First-principles data

[r²SCAN+rVV10] 10-cation-layer free-standing (010) slab of C2/m θ-Al2O3, indexed with a = 11.8 Å, b = 2.9 Å, c = 5.6 Å, coverage of 3 H2O per 64 Å² on each surface (remark: not checked against measurements): mean bond length of surface oxygen with 2 cation neighbours = 1.76 Å, average net atomic charge (Bader) of surface oxygen with 2 cation neighbors = -1.61 e, mean bond length of surface oxygen with 3 cation neighbours = 1.83 Å, average net atomic charge (Bader) of surface oxygen with 3 cation neighbors = -1.65 e, average bond length of surface OH bonded to 1 metal atom = 1.73 Å, net Bader charge averaged over surface OH units each bonded to 1 metal ion = -0.81 e
[r2SCAN] Ti2N (P42/mnm), Pd on Ti's site, rich limits set by the pure elements or spontaneous vacancies, ignoring other compounds (remark: not checked against measurements): defect formation energy of dissolved Pd, Ti-rich chemical potentials, bulk Pd reference = 2.85 eV, defect formation energy of dissolved Pd, N-rich chemical potentials, bulk Pd reference = 0.64 eV
[LAK on r²SCAN geometries] 4H-SiC (P63mc) doped with zinc to 1.3×10²¹ cm⁻³ (2.78% of the carbon sites), charge-neutral periodic doping, hexagonal site bonded to 4 silicon atoms, cell fixed to the undoped r2SCAN lattice, dopant site symmetry 3m, no spin-orbit interaction (remark: not checked against measurements; another form is close in energy, and other methods may prefer it): calculated mean energy of the third-lowest minority-spin impurity band in the gap (above the valence band edge) = 2.63 eV, calculated bottom of the third-lowest minority-spin impurity band in the gap (above the valence band edge) = 2.27 eV, calculated top of the third-lowest minority-spin impurity band in the gap (above the valence band edge) = 2.92 eV, filling of the third-lowest minority-spin impurity band in the gap = 0.0 %, share on Zn of the third-lowest minority-spin impurity band in the gap = 28 %, share on Zn's neighbors of the third-lowest minority-spin impurity band in the gap = 31 %
[r2SCAN] In-Zn-O in the amorphous phase (In:Zn at. ratio 2:1), two interstitial H from a split H2 (charge 0) (remark: not checked against measurements; a learned potential made the glass; with the core hole its sign may differ): average over 4 defect sites of the mean initial-state O 1s core-level binding-energy shift of non-hydroxyl O atoms within 4 Å of the defect, relative to the same atoms without the defect = 0.00 eV, initial-state ΔEB(O 1s) (mean for non-hydroxyl O within 4 Å of the defect, referenced to the same atoms in the defect-free cell, lowest of 4 sites) = -0.03 eV, initial-state O 1s binding energy shift (averaged over non-hydroxyl O within 4 Å of the defect, relative to the same atoms in the defect-free structure, maximum of 4 sites) = 0.05 eV, 1σ of ΔEB(O 1s, initial state) over 4 sites, each averaged over O within 4 Å of the defect except hydroxyl O, referenced to those atoms without the defect = 0.04 eV